DFT results

LiBNH5 (Pbca) by r2SCAN+rVV10 shifted to the HSE06 gap => refractive index at 589 nm (along a) 1.64, refractive index at 589 nm (along b) 1.65, refractive index at 589 nm (along c) 1.64